## ZrRb2F6 (#164)
DFT-r2SCAN results
net spin moment: 0.00 μB per atom

## BiTe2 (#129)
DFT-PBE results
net spin moment: 0.00 μB per atom

## Cr(OH)F2·H2O (#9)
r2SCAN+U+rVV10 results
net spin moment: 0.00 μB per atom

## Cr2SbAsO6 (#26)
DFT-r2SCAN results
net spin moment: 0.00 μB per atom

## SnRbBr3 (#62)
r2SCAN+rVV10 results
net spin moment: 0.00 μB per atom

## Mn4KAsSe3 (#26)
DFT-r2SCAN results
net spin moment: 0.00 μB per atom

## CsRb3Se2 (Pmc21)
r2SCAN+rVV10 results
net spin moment: 0.00 μB per atom

## GaScRb2Cl6 (#225)
r2SCAN+rVV10 results
net spin moment: 0.00 μB per atom

## MgZrI4 (P3m1)
DFT-r2SCAN results
net spin moment: 0.00 μB per atom

## CoZnS2 (#122)
DFT-r2SCAN results
net spin moment: 0.00 μB per atom

## Pt3Ni3GeSi2 (#189)
DFT-r2SCAN results
net spin moment: 0.00 μB per atom

## FeBaK3O3 (#63)
DFT-r2SCAN results
net spin moment: 0.00 μB per atom

## AgTeI (#91)
r2SCAN+rVV10 results
net spin moment: 0.00 μB per atom

## BaBeSi (P63/mmc)
r2SCAN+rVV10 results
net spin moment: 0.00 μB per atom

## Ag2BrCl (R-3m)
DFT-HSE06 results
net spin moment: 0.00 μB per atom

## TiCa2O4 (#62)
r2SCANh results
net spin moment: 0.00 μB per atom

## Li2B2O3F2 (P321)
rev-vdW-DF2 results
net spin moment: 0.00 μB per atom

## NaCuS (Pnma)
HSEsol results
net spin moment: 0.00 μB per atom

## NbReSi (Pnma)
DFT-PBE results
net spin moment: 0.00 μB per atom

## VCdLiO4 (#63)
DFT-r2SCAN results
net spin moment: 0.00 μB per atom

## MoCl3 (#59)
DFT-PBE results
net spin moment: 0.00 μB per atom

## Na2AuAs (F-43m)
DFT-r2SCAN results
net spin moment: 0.00 μB per atom

## MnK2F6 (#225)
r2SCAN+U results
remark: the magnetic order is undecided
net spin moment: 0.00 μB per atom

## Nb2GdB2H4 (#65)
DFT-r2SCAN results
net spin moment: 0.00 μB per atom

## CoKO2 (#92)
r2SCAN+U results
net spin moment: 0.00 μB per atom

## TaRb3S4 (#217)
r2SCAN+rVV10 results
net spin moment: 0.00 μB per atom

## CrNaIBr2 (#62)
r2SCAN+rVV10 results
net spin moment: 0.80 μB per atom

## V5Li2O12 (#1)
r2SCAN+U results
net spin moment: 0.00 μB per atom

## Fe4MnZnO8 (#216)
r2SCAN+U results
net spin moment: 1.07 μB per atom
experiment: Mn0.5Zn0.5Fe2O4 (alloy, spinel, Fd-3m): saturation moment per atom = 1 μB

## KMo2F7 (Fm-3m)
r2SCAN+U results
net spin moment: 0.00 μB per atom

## CuNb5P3 (#38)
DFT-r2SCAN results
net spin moment: 0.00 μB per atom

## LiClO4 (#2)
DFT-r2SCAN results
net spin moment: 0.00 μB per atom